First-principles data

An O atom (bonded to 2 In, 1 Ga and 1 Zn; to 1 In, 1 Ga and 2 Zn without the defect; 2.80 Å from the defect) at interstitial H (charge +1; as a hydroxyl; nearest metals Zn at 2.4 Å, Zn at 2.5 Å, Zn at 2.6 Å, In at 2.7 Å and Zn at 2.9 Å) in amorphous InGaZnO4 was studied in DFT-r2SCAN (remark: such values missed their lab check; a learned potential made the glass; includes a lasting rearrangement of the glass), where its ¹⁷O C_Q equals 3.00 MHz and its EFG tensor asymmetry equals 0.45.